According to scalar-relativistic r2SCAN, the F–Cr pair (neutral atoms, isolated) (lowest electronic state found, interaction energy divided by the bare nuclear Coulomb repulsion) (remark: not checked against measurements) has a φ(r = 0.9 Å) of 0.0139, a φ(r = 1 Å) of 0.00929, a φ(r = 1.1 Å) of 0.00570, a φ(r = 1.2 Å) of 0.00283, a φ(r = 1.3 Å) of 0.000732 and a φ(r = 1.4 Å) of -0.000733.
According to ωB97X-D3(BJ), the ligand-exchange pathway from BCl₃ + Al(C₂H₅)₃ to BCl₂CH₂CH₃ + Al(C₂H₅)₂Cl in the gas phase has a newly formed B–C bond distance in product 1 of 1.56 Å, a Mayer bond order between the newly bonded B and C atoms in the first product of 1.15, a q_Hirshfeld(B) in product 1 of 0.18 e, a newly formed Al–Cl bond distance in product 2 of 2.11 Å, a MBO of the newly formed Al–Cl bond in product 2 of 1.14 and a charge on the aluminum centre in the second product by Hirshfeld partitioning of 0.56 e.
According to r2SCAN on PBEsol geometries, a random distribution of nickel vacancies in Ni₂Si (dinickel silicide) in Pnma, orthorhombic (concentration 9% on the nickel sublattice, 6.2 per 100 sites overall) has an approximate Si share of the projected DOS at the Fermi level of 8 % and an approximate Ni share of the projected DOS at the Fermi level of 92 %.
At the PBEsol ΔSCF on r2SCAN+rVV10 geometries level, an N atom (in C2H6N; bonded to 2 C, and to Si of the surface) of reacted Sn(NMe2)4 (split into C6H18N3Sn (on Si) and C2H6N (on Si)) on clean Si(100)-p(2×2) with buckled dimers (at a coverage of 0.85/nm²) (remark: not checked against measurements; other products may be lower) shows a XPS chemical shift of N 1s relative to nitrogen bonded to 2 C and Sn in gaseous tetrakis(dimethylamino)tin of 0.01 eV.
According to PW6B95-D3(BJ)//ωB97X-D3(BJ), the oxidative addition RhCl(PF₃)(g) + HI(g) → RhHClI(PF₃)(g) (remark: the same calculation in ωB97M-V missed its lab check on transition metals' reaction enthalpies) has a H(products) − H(reactants) at 298 K of -156.3 kJ mol⁻¹.
At the DFT-HSE06 level, an N dangling bond (backed by two Si) near the interface of Si3N4 on the polar faces of Al0.25Ga0.75N (5.5 Å into the amorphous Si3N4 from interface 1, the metal face, (0001), of Al0.25Ga0.75N against Si3N4, total charge 0, reaction: N• + H2 → N-H + H) (remark: one path at one site in one model; an end point may not be fully relaxed; not checked against measurements) shows an energy change from the isolated neutral dangling bond and gaseous H₂ to the initial state of 1.11 eV and a reaction energy from isolated reactants to isolated products of -0.23 eV.
According to DFT-r2SCAN, an O atom (neighbours Ga at 1.95 Å (which has 4 O), Zn at 2.08 Å (4 O), In at 2.12 Å (6 O), In at 2.27 Å (6 O); 2.77 Å from the defect) at an O vacancy holding two H (charge 0; as two H on metals; the missing O was bonded to 2 In, 1 Ga and 1 Zn; nearest metals Zn at 1.9 Å, In at 2.2 Å, Ga at 2.3 Å, In at 2.6 Å and Zn at 3.1 Å) in amorphous 2:1:2 indium-gallium-zinc oxide (remark: such values missed their lab check; a learned potential made the glass; includes a lasting rearrangement of the glass; the sign means little, as η is near 1) has a C_Q (e²qQ/h) of ¹⁷O of -2.93 MHz and an EFG asymmetry parameter η of 0.92.
According to DFT-HSE06, the point defect In_As in monoclinic arsenic triselenide (Wyckoff site 4e with 3 Se neighbors at an average distance of 2.42 Å, chemical potentials set to those of the pure elements) (remark: not checked against measurements) has a formation energy (E_F = E_g/2) of -0.51 eV, an equilibrium charge state for a mid-gap Fermi level of 0.00 e and a defect formation energy ΔH_D,q (q = 0, E_F = E_V) of -0.51 eV.
At the rev-vdW-DF2//r2SCAN+rVV10 level, the reaction [C4H9O3P]H* + Hf(NEtMe)4 → [C4H9O3P]Hf(NEtMe)3* + HNEtMe (Hf(NEtMe)4 = tetrakis(ethylmethylamido)hafnium) at a full inhibitor layer of butylphosphonic acid (bound by BuPO3H2 + OH* → PC4H10O3* + H2O; 3.4 per nm²), less one molecule per cell, on amorphous SiO₂ with 4.1 OH/nm² (1.45 nm² supercell) (remark: not checked against measurements; a chelated product may be lower; one patch of a glass that a learned potential made; the slab has a lower form) shows a reaction energy before product desorption, relative to the separated reactants of -2.35 eV and a reaction energy between isolated reactants and isolated products of -1.88 eV.
At the rev-vdW-DF2 level, the reaction Ti(CH3CH(CH2)CH3)(CH3)Cl2* → Ti(CH3)Cl2* + CH3CH(CH2)CH3* on Al-terminated Al3Ti(110) shows a length of the breaking Ti-C bond in the transition state of 3.83 Å, a magnitude of the imaginary frequency at the transition state in the rigid-slab approximation of 55 cm^-1, a Bader charge on the adsorbate in the transition state (net) of -1.84 e and a ZPE correction to the forward barrier of -0.07 eV.
At the PBE0-D3(BJ) on r2SCAN+rVV10 geometries level, the reaction Si-O + NH3 → Si-NH2 + H-O of one molecule with one Si-O bond in borophosphosilicate glass with three B and two P to 14 Si (modelled as Si28B6P4O75) (at one 1.61 Å bond picked as typical, with the attacked Si bonded to 4 O, and the leaving O to 2 Si at an angle of 150° to the bond) (remark: the same calculation in r2SCAN+rVV10 missed its lab check on reaction energies; the glass is a bond-switching model) shows a reaction energy ΔE referenced to the isolated molecule and the bare glass, negative if favorable of 0.90 eV.
According to DD-RSH-CAM, the point defect W_Si in sinoite (disilicon dinitride oxide) (remark: spin-orbit coupling matters here, and is left out; less sure for a partly filled d or f shell; the host's gap may be too wide) has a trap level E_t − E_v (2+/+) of 2.28 eV, a trap depth E_c − E_t (2+/+) of 5.83 eV, a trap level E_t − E_v (+/0) of 3.75 eV, a trap depth E_c − E_t (+/0) of 4.36 eV, a trap level E_t − E_v (0/2-) of 6.24 eV and a trap depth E_c − E_t (0/2-) of 1.87 eV.
At the LAK on r2SCAN geometries level, a Zn atom (bonded to 4 O; to 3 O without the defect; 3.50 Å from the defect) at an O vacancy (charge +2; the missing O was bonded to 2 Ga and 1 Zn; nearest metals Ga at 1.9 Å, Ga at 2.0 Å, Zn at 2.2 Å, Zn at 3.1 Å and Ga at 3.2 Å) in amorphous Ga-Zn-O with Ga:Zn = 1:1 (remark: such values missed their lab check; a learned potential made the glass; the sign means little, as η is near 1) shows a ⁶⁷Zn quadrupolar coupling constant C_Q of -31.8 MHz.
According to DFT-r2SCAN, Si on Hf's site next to interstitial O in HfZrO4 in Pc (an ordered alloy, in its lowest form at each charge) (remark: not checked against measurements) has a minimum eigenvalue of the elastic dipole tensor P(q = +2), electron chemical potential at the VBM (positive for a defect that expands the host) of 3.8 eV, an intermediate principal value of the force dipole tensor (elastic dipole, positive for dilation of the crystal) in the +2 charge state, E_F at the valence band top of 12.8 eV and a largest principal value of the elastic dipole tensor in charge state +2 with the Fermi level at the VBM (positive for lattice expansion) of 18.8 eV.
At the DFT-r2SCAN level, Si on Ta's site in amorphous Ta50C25N25 (mean over sites) (remark: not checked against measurements; a learned potential made the glass) shows a substitution energy relative to bulk Si and bulk Ta of 2.19 eV.
According to optB86b-vdW, an antiparallel bilayer of GaSe-type AlS on H-MoTe2 in AbA CbbC stacking (sites lettered from the bottom, anions in capitals, strained to a common lattice) (remark: not checked against measurements) has a valence-band maximum (VBM) vs. vacuum above the slab of -4.984 eV and a conduction band edge E_c relative to the vacuum level on the upper side of -4.294 eV.
At the r2SCAN-D4//ωB97X-D3(BJ) level, gaseous SBr2 (name: sulfur dibromide) shows an adiabatic ionization energy of 8.89 eV.
At the transition-state theory on rev-vdW-DF2//r2SCAN+rVV10 level, the reaction [C5H7O2]* + WCl5 → Cl* + [C5H7O2]WCl4 at a full inhibitor layer of acetylacetone (enol) (bound by Hacac + NH2* → C5H7O2* + NH3; 3.4 per nm²), less one molecule per cell, on amorphous Si3N4 with 4.3 NH2 and 4.3 NH per nm² (1.16 nm² cell, gas at 10 Pa) (remark: not checked against measurements; its edge-sharing tetrahedra may be unusually reactive; one patch of a glass that a learned potential made; the slab has a lower form; with estimated vibrations) shows a log10 of the site-normalised net rate (s⁻¹) at 250 °C, parallel reactions not considered of -20.4, a log10 of the site-normalised net rate (s⁻¹) at 400 °C, parallel reactions not considered of -15.7 and a log10 of the site-normalised net rate (s⁻¹) at 550 °C, parallel reactions not considered of -13.1.
According to transition-state theory on HSE06-D3(BJ)//r2SCAN+rVV10, tricarbonyl(trimethylenemethane)ruthenium adsorbed on a full inhibitor layer of butanethiol (bound by BuSH + OH* → C4H9S* + H2O; 5.2 per nm²) on amorphous InGaZnO₄ with 6.9 OH/nm² (1.16 nm² supercell) (remark: not checked against measurements; one patch of a glass that a learned potential made; the slab has a lower form; with estimated vibrations) has a log10 of the first-order rate constant for molecular desorption in s⁻¹ at 150 °C of 12.6.
According to PBE0-D3(BJ)//ωB97X-D3(BJ), the product complex of the vapor-phase ligand redistribution B(CH₃)₃ + AlH₃ → BH(CH₃)₂ + AlH₂(CH₃) (singlet state) (remark: not checked against measurements) has an enthalpy at 298 K with respect to the infinitely separated reactants of -123.1 kJ mol⁻¹.
At the LAK on r2SCAN geometries level, a Zn atom (bonded to 4 O at 1.95 to 2.09 Å) in amorphous In-Zn oxide (In:Zn = 1:2) (defect-free, quenched sample 1) (remark: such values missed their lab check; a learned potential made the glass) shows a ⁶⁷Zn quadrupolar coupling constant C_Q of 11.8 MHz.
According to DD-r2SCAN, the point defect S_O in B1 magnesium oxide (net magnetization 1 μB (q = +1), 0 μB (q = 0)) (remark: such barriers missed their lab check, and real ones can be far lower) has a ΔE_b for h⁺ capture (Marcus), initial charge state 0 of 0.04 eV.
At the LAK on r2SCAN geometries level, an In atom (bonded to 6 O at 2.11 to 2.44 Å) in amorphous In-Ga oxide (In:Ga = 2:1) (defect-free, quenched sample 2) (remark: such values missed their lab check, which had only other elements; a learned potential made the glass) shows a ¹¹⁵In quadrupole coupling C_Q (eQV_zz/h) of -232 MHz.
At the DFT-HSE06 level, wurtzite AlN with In on 12.5% of the cation sites and La on 12.5% of the cation sites (stress-free, one quasi-random Al36In6La6N48 cell) shows a static dielectric constant perpendicular to c at fixed strain of 10.62 and a c-axis static dielectric constant, strain-clamped of 12.83.
According to HSE06 on r2SCAN+rVV10 geometries, ilmenite-type PrAlO3 (stress-free) (remark: not checked against measurements; the ilmenite-type cell's phonons weren't tested) has a total energy referenced to the perovskite polymorph of 1356.6 meV per formula unit.
According to ωB97M-V//ωB97X-D3(BJ), the gas-phase dissociation RhCp(N2) → RhCp + N2 (remark: not checked against measurements; a ground state's spin is unsure) has a ΔE_diss(0 K) of 0.64 eV.
At the DFT-r2SCAN level, an O atom (bonded to 1 In and 2 Ga; to 2 In and 2 Ga without the defect; 2.59 Å from the defect) at an O vacancy holding one H (charge -1; as H on metal; the missing O was bonded to 2 In, 1 Ga and 1 Zn; nearest metals In at 2.0 Å, In at 2.2 Å, Ga at 2.2 Å, Zn at 2.3 Å and Ga at 3.5 Å) in amorphous 1:3:2 indium-gallium-zinc oxide (remark: such values missed their lab check; a learned potential made the glass; metals trap two of the electrons, and in HSE06 such forms are almost never as stable as charge +1) shows a C_Q (e²qQ/h) of ¹⁷O of 5.71 MHz and an EFG asymmetry parameter η of 0.06.
At the ωB97X-D3(BJ) level, gaseous Ni(OMe)2⁻ (doublet, anion of: dimethoxonickel) shows a Hirshfeld partial charge on nickel of -0.01 e, a net Hirshfeld charge per methoxo group of -0.49 e, an unpaired spin population on nickel from Hirshfeld analysis of 0.92 and a Hirshfeld spin population on each methoxy ligand of 0.04.
According to RPBE//rev-vdW-DF2, the reaction Ir(acac)(CO)2(g) + 19/2 O3(g) → Ir(s) + 3 CO2(g) + 4 CO(g) + 19/2 O2(g) + 7/2 H2O(g) (acac: acetylacetonate) (remark: this method missed its lab check, putting depositions too far uphill) has an electronic energy change of the reaction, ΔE of -29.93 eV, a reaction Gibbs energy at 200 °C with all gaseous species at partial pressures of 1 bar of -36.73 eV, a reaction Gibbs energy at 300 °C with all gaseous species at partial pressures of 1 bar of -38.12 eV and a reaction Gibbs energy at 400 °C with all gaseous species at partial pressures of 1 bar of -39.48 eV.
At the HSE06-D3(BJ)//r2SCAN+rVV10 level, Cl-terminated monoclinic HfO₂(1̄11) (2.3 terminal and 6.9 bridging Cl nm⁻²) (1.31 nm² supercell) (remark: includes the strain of a crowded layer) shows an E_HOMO − E_vac of the slab of -8.45 eV and a slab CBM vs. vacuum of -3.81 eV.
At the rev-vdW-DF2 level, the reaction PhMe* → cyclo[C(CH2)CHCHCHCHCH]* + H* on Mo(110) (remark: this method missed its lab check) shows an activation barrier relative to the adsorbed reactant of 0.24 eV and an E_TS relative to the gas-phase reactant of -2.34 eV.
According to DFT-r2SCAN, an O atom (bonded to 1 Ga and 2 Zn; 3.88 Å from the defect) at an O vacancy holding one H (charge +1; as H on metal; the missing O was bonded to 2 In and 2 Zn; nearest metals Zn at 1.9 Å, In at 2.1 Å, In at 2.5 Å, Zn at 3.0 Å and Ga at 3.4 Å) in amorphous 1:1:2 indium-gallium-zinc oxide (remark: not checked against measurements; a learned potential made the glass; without the cell's charged background, about 0.2 eV higher per unit of positive charge; with the core hole its sign may differ) has an O 1s XPS binding energy shift (initial-state approximation) referenced to the mean of all O sites in the defect-free film of -0.30 eV and an initial-state O 1s core-level shift (CLS) from the same atom's binding energy in the pristine structure of 0.10 eV.